1. TiAsSe (C2/m): PBEsol+DMFT max. long-lived d moment (PM state) 0.005 μB, max. instantaneous d moment 1.566 μB, quasiparticle mass enhancement 1.085
2. Cd3Zn2Se3STe (Cm), uniaxial [010] strain of +2%, laterally clamped: DFT (LDA) calculated Eg 0.20 eV
3. AgZrPd2 (P4/mmm), using the MgZrPd2 cell parameters: DFT (PBEsol) DOS within ~0.2 eV of EF 0.677 states/eV per atom, Fermi velocity averaged over the Fermi surface 4.016 10⁵ m/s, direction-averaged Drude plasma frequency 5.159 eV, in-plane Drude plasma frequency 4.643 eV, free-carrier plasma energy in the c direction 6.061 eV, orientation-averaged ρλ product 10.64 10⁻¹⁶ Ω m²
4. Cs2SrOsO6 (Fm-3m): DFT (r2SCAN) lowest zone-centre optic mode frequency (negative when imaginary) 86.69 cm⁻¹, average electronic part of the relative permittivity 4.128, mean long-wavelength refractive index 2.032, ne − no 0.000